HISS run on interstitial H near the interface of SiO2 on the polar faces of Al0.25Ga0.75N, 1.5 Å into a-SiO2 from interface 1, where SiO2 meets the metal-polar (0001) face of Al0.25Ga0.75N, +1 charge: 1 O neighbour(s), -1 charge: 1 Ga neighbour(s) (remark: one site in one model; the same calculation in HSE06 missed its lab check) finished: Et − Ev (+1/-1), Al0.25Ga0.75N = 2.97 eV